{"compound": "rhombohedral molybdenum(IV) sulfide", "system": "As atom occupying a Mo lattice site (As_Mo)", "method": "r2SCAN+rVV10", "arsenic Bader net charge at a total defect charge of 0 [e]": 0.95, "arsenic Bader net charge at a total defect charge of -1 [e]": 0.96, "arsenic Bader net charge at a total defect charge of -2 [e]": 0.91}